## InGaZnO4 (amorphous, quench rate = 3 K/ps), O atom (bonded to 1 In and 2 Ga; 1.77 Å from the defect) at interstitial H (charge +1; as a hydroxyl; nearest metals Zn at 2.3 Å, Ga at 2.4 Å, In at 2.5 Å, In at 2.8 Å and Zn at 3.0 Å)
LAK on r2SCAN geometries results
remark: such values missed their lab check; a learned potential made the glass; includes a lasting rearrangement of the glass
quadrupole coupling C_Q of ¹⁷O: 4.55 MHz